{"formula": "HfZrTi2As2", "sg": "I4mm", "xc": "rMS-RPBEl", "DOS within ~0.2 eV of E_F [states/eV per atom]": 0.495}
{"formula": "Heusler ScPd2Sn", "case": "+3% [001] uniaxial strain, lateral dimensions fixed", "xc": "LDA", "DOS within ~0.2 eV of E_F [states/eV per atom]": 0.513, "Fermi velocity averaged over the Fermi surface [10⁵ m/s]": 4.826}
{"formula": "L10 ZnPt", "xc": "r²SCAN-L", "DOS within ~0.2 eV of E_F [states/eV per atom]": 0.223, "Fermi velocity averaged over the Fermi surface [10⁵ m/s]": 10.74}
{"formula": "Nb3CrMo4", "sg": "P4/mmm", "case": "on the lattice of Nb3TiMo4", "xc": "r²SCAN", "DOS within ~0.2 eV of E_F [states/eV per atom]": 0.541}
{"formula": "TiAuAl2", "sg": "P4/mmm", "xc": "vdW-DF-cx", "DOS within ~0.2 eV of E_F [states/eV per atom]": 0.476, "Fermi velocity averaged over the Fermi surface [10⁵ m/s]": 4.870}
{"formula": "A15 V3Au", "case": "+2.4% (001) biaxial strain", "xc": "PBEsol+SOC", "remark": "doubtful: the average over energy may be far from the value at the Fermi level itself, and can even change the other way", "DOS within ~0.2 eV of E_F [states/eV per atom]": 1.824}
{"formula": "Zr2S2SeTe", "sg": "P3m1", "xc": "rev-vdW-DF2", "DOS within ~0.2 eV of E_F [states/eV per atom]": 0.226, "arithmetic mean of the Voigt and Reuss shear moduli [GPa]": 22.02, "Young's modulus (Voigt–Reuss–Hill average) [GPa]": 54.57, "single-crystal elastic constant C11 [GPa]": 105.9, "single-crystal elastic constant C12 [GPa]": 24.65, "single-crystal elastic constant C13 [GPa]": 12.20}
{"formula": "Zr4BN3", "sg": "Pm-3m", "xc": "mBEEF", "DOS within ~0.2 eV of E_F [states/eV per atom]": 0.300}
{"formula": "Ba2Au2Sn", "sg": "Immm", "case": "+3% (100) biaxial strain", "xc": "AM05", "DOS within ~0.2 eV of E_F [states/eV per atom]": 0.392}
{"formula": "Sr2LuWO6", "sg": "C2/m", "xc": "optB88-vdW", "DOS within ~0.2 eV of E_F [states/eV per atom]": 0.364}
{"formula": "Ni3B", "sg": "R-3c", "case": "using the Ni3C cell parameters", "xc": "r²SCAN", "DOS within ~0.2 eV of E_F [states/eV per atom]": 0.429}
{"formula": "rocksalt HfN", "case": "(111) biaxial strain, ε_∥ = +2%, ε_⊥ = 0", "xc": "LDA", "DOS within ~0.2 eV of E_F [states/eV per atom]": 0.302, "Fermi velocity averaged over the Fermi surface [10⁵ m/s]": 10.81, "elastic strain energy [meV per atom]": 18.08, "average in-plane stress (σ_xx + σ_yy)/2 (tensile > 0) [GPa]": 12.87}
{"formula": "MgY2Al", "sg": "Fm-3m", "xc": "r²SCAN", "DOS within ~0.2 eV of E_F [states/eV per atom]": 0.531, "Fermi velocity averaged over the Fermi surface [10⁵ m/s]": 4.023, "polarization-averaged intraband plasma energy [eV]": 3.058, "direction-averaged resistivity scaling figure of merit (ρ_0λ) [10⁻¹⁶ Ω m²]": 21.74}
{"formula": "Y2AgAuTe", "sg": "P-6m2", "case": "at 3 GPa", "xc": "GGA-PBEsol", "DOS within ~0.2 eV of E_F [states/eV per atom]": 0.996}
{"formula": "V2NbSi2", "sg": "P4/mbm", "xc": "HSE12", "DOS within ~0.2 eV of E_F [states/eV per atom]": 0.444}
{"formula": "BaAu2Ga2", "sg": "I4/mmm", "xc": "GGA-PBEsol", "DOS within ~0.2 eV of E_F [states/eV per atom]": 0.570, "arithmetic mean of the Voigt and Reuss shear moduli [GPa]": 19.39, "Young's modulus (Voigt–Reuss–Hill average) [GPa]": 53.34, "single-crystal elastic constant C11 [GPa]": 113.6, "single-crystal elastic constant C12 [GPa]": 39.64, "single-crystal elastic constant C13 [GPa]": 61.88}
{"formula": "Ca2Ag3La", "sg": "P4/mmm", "xc": "HSE06", "DOS within ~0.2 eV of E_F [states/eV per atom]": 0.628}
{"formula": "TaZr2S6", "sg": "P-3m1", "xc": "HSE06+D3(BJ)", "DOS within ~0.2 eV of E_F [states/eV per atom]": 0.244}
{"formula": "ScIn3", "sg": "Fm-3m", "xc": "WC", "DOS within ~0.2 eV of E_F [states/eV per atom]": 0.792, "Fermi velocity averaged over the Fermi surface [10⁵ m/s]": 5.981}
{"formula": "ZrNb2Si2", "sg": "P4/mbm", "xc": "GGA-PBEsol", "DOS within ~0.2 eV of E_F [states/eV per atom]": 0.268, "arithmetic mean of the Voigt and Reuss shear moduli [GPa]": 120.6, "Young's modulus (Voigt–Reuss–Hill average) [GPa]": 296.6, "single-crystal elastic constant C11 [GPa]": 364.4, "single-crystal elastic constant C12 [GPa]": 92.23, "single-crystal elastic constant C13 [GPa]": 109.2}
{"formula": "Ta5Si", "sg": "R-3m", "xc": "r²SCAN+D3(BJ)-ATM", "DOS within ~0.2 eV of E_F [states/eV per atom]": 0.739}
{"formula": "Mo4PdSi5", "sg": "P4/mmm", "case": "on the lattice of Ru4PdSi5", "xc": "LDA", "remark": "doubtful", "DOS within ~0.2 eV of E_F [states/eV per atom]": 0.885}
{"formula": "Au3Cu", "sg": "Pm-3m", "case": "-2% (110) biaxial strain", "xc": "WC", "remark": "doubtful: the k-mesh, or the interpolation on it, may be too coarse", "DOS within ~0.2 eV of E_F [states/eV per atom]": 0.295, "Fermi velocity averaged over the Fermi surface [10⁵ m/s]": 8.566}
{"formula": "Zr2O", "sg": "Pnnm", "xc": "optB86b-vdW", "DOS within ~0.2 eV of E_F [states/eV per atom]": 0.468}